Computed values

wurtzite AlN (P63mc), Be on Al's site next to S on N's site, charge +1, Cs symmetry, local vibrational mode: the only one
functional: r²SCAN
remark: may lie within the host's longitudinal optical band
fraction of the mode's kinetic energy localized on the defect's Be atom: 0.58
mode kinetic energy fraction on N at 1.63 Å from the defect Be atom (higher value of 2 such neighbors): 0.15
proportion of the vibrational mode's kinetic energy carried by an N neighbour 1.63 Å away from the Be of the defect (lesser share of 2 such neighbours): 0.15
tilt of the defect Be atom's oscillation direction away from the c-axis: 90 deg

monoclinic ZrO2, pair made of Zr-site Si and Zr-site Ga, charge -1, C1 symmetry, local vibrational mode: the 2nd highest of 3
functional: r²SCAN
fraction of the mode's kinetic energy localized on the defect's Si atom: 0.33
mode kinetic energy fraction on O at 1.65 Å from the defect's Si: 0.20
mode kinetic energy fraction on O at 1.67 Å from the defect's Si: 0.17
mode kinetic energy fraction on O at 1.66 Å from the defect Si atom (higher value of 2 such neighbors): 0.15
proportion of the vibrational mode's kinetic energy carried by an O neighbour 1.66 Å away from the Si of the defect (lesser share of 2 such neighbours): 0.09

diamond-cubic Ge (Fd-3m), Al on Ge's site next to interstitial Li, at the measured lattice, charge 0, C3v symmetry, local vibrational mode: the 3rd highest of 4, 2-fold degenerate
functional: r²SCAN
fraction of the mode's kinetic energy localized on the defect's Al atom: 0.61
kinetic energy fraction of the mode localised on the largest contributor of the 3 Ge neighbours at 2.48 Å from the defect Al: 0.08
fraction of the mode's kinetic energy on a Ge atom 2.48 Å from the defect's Al atom (2nd largest fraction among 3 such atoms): 0.08
3rd largest fractional contribution to the mode kinetic energy among the 3 Ge neighbors 2.48 Å away from the Al of the defect: 0.08
fraction of the mode's kinetic energy localized on the defect's Li atom: 0.05
fraction of the mode's kinetic energy on a Ge atom 2.55 Å from the defect's Li atom (larger fraction of 2 such atoms): 0.02

zincblende InP, pair made of interstitial H and P-site O, charge +2, Cs symmetry, local vibrational mode: the 2nd highest of 5, a bend or wag of H across its bond to O
functional: r²SCAN
remark: the structure may be metastable in r2SCAN
fraction of the mode's kinetic energy localized on the defect's H atom: 0.97
fraction of the mode's kinetic energy localized on the defect's O atom: 0.03
vibration angle of the defect's H atom from a ⟨110⟩ direction: 0 deg

4H-SiC (P63mc), Mg on Si's site next to S on C's site, 4H polytype, charge 0, C3v symmetry, local vibrational mode: the 2nd highest of 3, mostly of atoms other than the defect's Mg, 2-fold degenerate, in a phonon gap
functional: r²SCAN
fraction of the mode's kinetic energy on a nearby Si atom (smaller contribution of 2 such atoms): 0.04

wurtzite GaN, pair made of interstitial F and N-site P, charge +3, C1 symmetry, local vibrational mode: the highest of 5, mainly a stretch of N-P
functional: r²SCAN
remark: the structure may be metastable in r2SCAN
mode kinetic energy fraction on N at 1.71 Å from the defect's P: 0.71
fraction of the mode's kinetic energy localized on the defect's P atom: 0.21
tilt of the defect P atom's oscillation direction away from the c-axis: 85 deg